FeRh₃Al₂ (space group #123), (101) surface plane, 8.4 Å thick by GGA-PBEsol → work function 4.2 eV
Sr₂MnTeO₆ (space group #87), (100) surface plane, 11.2 Å thick by optPBE-vdW (remark: not the ground state) → ionization potential 5.0 eV
Sn₄GeSSe₉ (space group #8) by r2SCAN+D3(BJ) → volume 25 Å³ per atom
InGa3AlP5 (space group Imm2), (100) surface, 7.8 Å film by MS0 (remark: doubtful: it includes the strain energy of another functional's geometry) → surface energy 0.9 J/m²
Zr₂C, (001)-cut slab, roughly 9 Å in thickness, outermost Zr sites occupied by V by r²SCAN → work function 4.1 eV
Sc₃HfSn₂C₂ (space group #156), (112̄0) surface plane, 5.0 Å thick by GGA-PBEsol → surface energy 1.9 J/m²
NbSiSe (space group #129), arsenic on the silicon site, substitution level 1/8 by DFT-LDA → density of states within about 0.4 eV of the Fermi level 0.436 states/eV per atom
CaSc₄NiO₈ (space group #160), chlorine on the oxygen site (next to 1 Ni and 3 Sc), substitution level 1/16 by r²SCAN → lattice constant a 6.399 Å, lattice constant c 15.43 Å, mean distance from the doped site to its 4 nearest neighbours 2.586 Å, change in volume per atom 3.780 %
Cr2Mn3Al (space group P4/mmm), (110) surface, 7.9 Å film by PBEsol+DMFT → largest lasting moment of a d shell in the paramagnet 2.703 μB, largest instantaneous moment of a d shell 3.135 μB
Zn4SiGe3O12 (space group P-1) by DFT-LDA (remark: doubtful: it includes the strain energy of another functional's geometry) → energy of mixing from ZnGeO3 and ZnSiO3 in the Pnma structure 5.372 meV/atom
ZrCoPt₂ (space group #139), neutral platinum-on-cobalt antisite, periodic cell with 36 atoms by r2SCAN+rVV10 → density of states within about 0.4 eV of the Fermi level 0.465 states/eV per atom, spin polarisation near the Fermi level -27.33 %, net spin moment of the cell 14.29 μB, largest spin moment on one atom 1.938 μB
Ca2O2Cl3 (space group C2/m) by GGA-PBEsol → lowest optical phonon at the zone centre (negative if imaginary) 84.09 cm⁻¹